Simulation summary

Compound, Method, Remark, "log10(k1/s⁻¹), forward step, T = 200 °C", "log10(k1/s⁻¹), forward step, T = 300 °C", "log10(k1/s⁻¹), forward step, T = 400 °C", "Common logarithm of the rate constant of the back reaction in s⁻¹ per site, at 300 °C and unit coverages", "log10 γ at 300 °C, γ = reaction probability per gas-surface collision"
HCOOH(ads) → COOH(ads) + H(ads) on the Ru(10-15) surface, harmonic transition-state theory on RPBE//rev-vdW-DF2, the saddle is mainly another motion than the bond's breaking, 12.0, 12.2, 12.4, 5.1, -0.8